Simulation summary

Compound, Symmetry, Case, Method, Remark, Result
orthorhombic Al2Ni2Ru3Ti3, #38, -, r²SCAN+rVV10, -, D(E) averaged from about 0.2 eV below to about 0.2 eV above EF 0.583 states/eV per atom
monoclinic PdS6Ta2, #12, -, HSE06+D3(BJ), -, E_form -1.09 eV per atom
InSn2, -, "(001)-oriented film, about 7 Å thick, with Pb for the outermost Sn", PBEsol+SOC, doubtful, D(E) averaged from about 0.2 eV below to about 0.2 eV above EF 0.559 states/eV per atom
orthorhombic IrLaPdSb2, #67, "P-on-Sb substitution (P(Sb)) (4-fold site), 1 in 12", mBEEF, -, D(E) averaged from about 0.4 eV below to about 0.4 eV above EF 0.412 states/eV per atom
tetragonal AgBa2Pd3Sb4, #115, "neutral missing Pd atom (v(Pd)) (4-fold site), 30-atom cell, from the pure elements", optB88-vdW, doubtful: it includes the strain energy of another functional's geometry, E_f 1.11 eV
orthorhombic NbSSe3W, #31, "freestanding sheet, 1 layer", r²SCAN+D3(BJ), -, E_form -0.78 eV per atom
PtAl2 (platinum dialuminide), -, "(311)-oriented film, about 7 Å thick, with Ni for the outermost Al", HSE06 hybrid DFT, -, E_vac − EF 4.08 eV
cubic BIr6Zr2, #225, "(111) slab, 18.6 Å film", HSEsol, doubtful: it includes the strain energy of another functional's geometry, surface energy σ 2.88 J m⁻²
CaZrSi2O7, C2, "Ge substituting for Si, 1 in 6", GGA-PBEsol, -, energy of substitution 3.55 eV
monoclinic Ba2O9V3, #4, -, GGA-PBEsol, "doubtful: differences from other cells or methods may come from unequal k-meshes, smearings or other settings", highest spin moment of any atom 0.713 μB
TaMoSiC3, Cm, -, PBEsol+DMFT, -, largest long-lived d-shell local moment in the paramagnetic state 0.289 μB; max. d-shell μ_inst 1.764 μB; mass enhancement m*/m 1.161
rhombohedral Al4CoCu2, #166, "neutral antisite Co on the Cu sublattice (Co(Cu)), 28-atom cell", SCAN+rVV10, -, D(E) averaged from about 0.4 eV below to about 0.4 eV above EF 0.410 states/eV per atom; near-EF spin polarization -20.05 %; total magnetization of the cell 4.15 μB; highest spin moment of any atom 1.077 μB
trigonal AlCNNb, #156, "neutral antisite Al on the C sublattice (Al(C)), 36-atom cell, from the pure elements", r²SCAN+SOC, -, E_f 4.18 eV
hexagonal As3BaMn3, #176, -, r2SCAN meta-GGA, doubtful: it relaxed to a cell whose proportions differ from the given one's by over 8%, D(E) averaged from about 0.4 eV below to about 0.4 eV above EF 0.626 states/eV per atom; near-EF spin polarization -8.28 %; highest spin moment of any atom 3.910 μB
trigonal Mg3Nb6O11, #164, -, HSE06 hybrid DFT, -, calculated largest Eg near the Fermi energy 1.251 eV; calculated highest occupied to lowest unoccupied eigenvalue gap 1.251 eV
Sr2Au3CuGa4, C222, "Sn substituting for Ga (site 1 of 3), 1 in 12", r2SCAN meta-GGA, -, energy of substitution 0.16 eV
orthorhombic CaP4Sr2, #43, -, MACE-MPA-0 (machine-learned potential), -, Hill shear modulus 23.24 GPa; aggregate Young's modulus Y (VRH) 60.34 GPa; Poisson's ratio (Hill) 0.298; longitudinal sound speed in the polycrystalline material 5.019 km s⁻¹; vt (polycrystal) 2.690 km s⁻¹; Debye temperature from elastic constants 305.6 K
monoclinic Cu2HgSeSnTe3, #8, "S-on-Se substitution (S(Se)), 1 in 4", GAM, -, D(E) averaged from about 0.4 eV below to about 0.4 eV above EF 0.146 states/eV per atom
Pd7Cu4In, P-1, "(001) surface, 13.2 Å film", HSE06 hybrid DFT, doubtful: it includes the strain energy of another functional's geometry, surface energy σ 1.30 J m⁻²
TiZnGa, P63/mmc, "Cd substituting for Zn, 16.7% Cd", r2SCAN meta-GGA, "doubtful: the average over energy may be far from the value at the Fermi level itself, and can even change the other way", D(E) averaged from about 0.4 eV below to about 0.4 eV above EF 0.434 states/eV per atom
monoclinic Pd3PtSb, #12, "neutral missing Sb atom (v(Sb)), 30-atom cell", GGA-PBEsol, -, D(E) averaged from about 0.4 eV below to about 0.4 eV above EF 0.824 states/eV per atom
Ta4MoVC6, C2/m, "(110) surface, 8.8 Å film", PET-OMAD-S (machine-learned potential), -, surface energy σ 2.40 J m⁻²
tetragonal Ag8Rh, #139, -, HSE06 hybrid DFT, -, E_form 0.08 eV per atom
Sr10Bi4O3, I4/mmm, "neutral Sr vacancy (site 2 of 4), 34-atom cell", GGA-PBEsol, doubtful, D(E) averaged from about 0.4 eV below to about 0.4 eV above EF 0.332 states/eV per atom